First-principles data

[HSE06-D3(BJ)//r²SCAN+rVV10 with a ωB97M-V cluster correction] hydroxylated α-cristobalite SiO2(101) (4.9 OH/nm², single silanols), etch step (*O)3Si(CH3) + HCl(g) → (*O)2SiCl(CH3) + *OH (HCl breaking the Si-O back bond), A_cell = 1.63 nm² (remark: not checked against measurements): reactant adsorption energy (negative if bound) = -0.45 eV, E(product) − E(separated reactants) = 0.19 eV
[r²SCAN+rVV10] H-terminated Si(001)-(2×1) under +1.5% in-plane strain, reaction SiCl2(g) + H* → SiHCl2* (insertion in a surface bond) at a surface Si atom, in-plane supercell area 2.44 nm² (remark: not checked against measurements): adsorption energy before reaction (negative if bound) = -0.67 eV, energy of the product relative to the separated reactants = -2.04 eV
[rev-vdW-DF2//r²SCAN+rVV10] β-Si3N4(0001) with 6.0 NH2 and 6.0 NH per nm², etch step (*N)2(*NH)Si(OH) + HCOOH(g) → (*N)2Si(OCHO)(OH)···*NH2 (HCOOH adding across the Si-N back bond (to *NH)), 1.50 nm² cell (remark: not checked against measurements): adsorption energy before reaction (negative if bound) = -0.74 eV
[rev-vdW-DF2//r²SCAN+rVV10] otherwise Cl-passivated Ge(001)-2×1 surface, reaction AsH3(g) → AsH2* + H* (dissociative adsorption) at the two atoms of one dimer (bare Ge and bare Ge), in-plane supercell area 2.56 nm² (remark: not checked against measurements): adsorption energy before reaction (negative if bound) = -1.08 eV, energy of the product relative to the separated reactants = -1.54 eV
[r²SCAN+rVV10] adsorbate-free Si0.25Ge0.75(001)-(2×1), reaction AsH3(g) → AsH2* + H* (dissociative adsorption) at the two atoms of one dimer (bare Si and bare Si), in-plane supercell area 2.51 nm² (remark: not checked against measurements; one random arrangement of the alloy): adsorption energy before reaction (negative if bound) = -1.00 eV, energy of the product relative to the separated reactants = -2.46 eV
[RPBE//r²SCAN+rVV10] otherwise H-passivated 4H-SiC(0001) surface with bilayer-high steps, reaction PH3(g) → PH2* + H* (dissociative adsorption; PH2 goes to the Si atom and H to the C atom) at an atom of a step's edge and a top atom bonded to it (bare C and bare Si), in-plane supercell area 2.62 nm² (remark: not checked against measurements): adsorption energy before reaction (negative if bound) = -0.48 eV, energy of the product relative to the separated reactants = -2.49 eV
[r²SCAN+rVV10] hydroxylated monoclinic-phase HfO2 (-111), OH site density 2.3 per nm² terminal plus 2.3 per nm² bridging, reaction O-H* + SiH2(NEt2)2 → O-SiH2(NEt2)* + HNEt2 (first ligand exchange), in-plane supercell area 1.31 nm² (remark: not checked against measurements; the reference surface relaxed to a lower form): adsorption energy before reaction (negative if bound) = -1.31 eV, net reaction energy including product desorption, from separated reactants to separated products = -0.26 eV, reaction energy from separated reactants to separated products, best site found = -1.56 eV
[ωB97M-V//r²SCAN+rVV10] otherwise H-covered Si(001)-2×1, reaction SiH3CH3(g) → SiH2CH3* + H* (dissociative adsorption) at the two atoms of one dimer (bare Ge and bare Ge), 2.36 nm² cell (remark: not checked against measurements): adsorption energy before reaction (negative if bound) = -0.53 eV, energy of the product relative to the separated reactants = -2.00 eV